Simulation summary

methylated amorphous SiO2 (a model of SiOCH), with 2.8 Si-CH3 and 1.4 OH per nm², reaction BuCCH → C6H9* + H* (by C-H scission, opening one of the surface's Si-O bonds; BuCCH = 1-hexyne), 1.45 nm² cell | r2SCAN+rVV10 (remark: one patch of a glass that a learned potential made; the slab may have a lower form) | H-O distance at the transition state (a bond that the reaction forms): 1.19 Å | C-Si distance at the transition state (a bond that the reaction forms): 2.11 Å | C-H distance at the transition state (a bond that the reaction breaks): 1.37 Å | O-Si distance at the transition state (a bond that the reaction breaks): 1.85 Å | lower bound on the transition state's imaginary frequency: 942 cm-1
H-passivated Si(100)-2×1 with each dimer atom bonded to one H, reaction Si-H* + HfCp(OMe)3 → Si-Hf(C5H5)(OMe)2* + MeOH (HfCp(OMe)3 = (cyclopentadienyl)trimethoxohafnium), 1.18 nm² cell | r2SCAN+rVV10 | H-O distance at the transition state (a bond that the reaction forms): 1.08 Å | Hf-Si distance at the transition state (a bond that the reaction forms): 3.76 Å | Si-H distance at the transition state (a bond that the reaction breaks): 2.02 Å | lower bound on the transition state's imaginary frequency: 61 cm-1
(3 NH2 + 1 NH3) per 4 top Al atoms on AlN(0001), reaction N-H* + Si(nPr)(OMe)3 → N-Si(nPr)(OMe)2* + MeOH (Si(nPr)(OMe)3 = trimethoxy(propyl)silane), 1.00 nm² cell | r2SCAN+rVV10 (remark: the polar slab has an unscreened field) | H-O distance at the transition state (a bond that the reaction forms): 1.06 Å | Si-N distance at the transition state (a bond that the reaction forms): 1.75 Å | N-H distance at the transition state (a bond that the reaction breaks): 1.48 Å | Si-O distance at the transition state (a bond that the reaction breaks): 2.32 Å | lower bound on the transition state's imaginary frequency: 83 cm-1 | zero-point correction to the transition-state energy (relative to the separated reactants): 0.04 eV
OH-terminated anatase TiO2(001) with 4.7 terminal OH groups per nm², reaction O-H* + Ti(OiPr)4 → O-Ti(OiPr)3* + iPrOH (first ligand exchange), 1.28 nm² cell | r2SCAN+rVV10 | H-O distance at the transition state (a bond that the reaction forms): 1.28 Å | Ti-O distance at the transition state (a bond that the reaction forms): 2.38 Å | O-H distance at the transition state (a bond that the reaction breaks): 1.14 Å | Ti-O distance at the transition state (a bond that the reaction breaks): 1.94 Å | lower bound on the transition state's imaginary frequency: 163 cm-1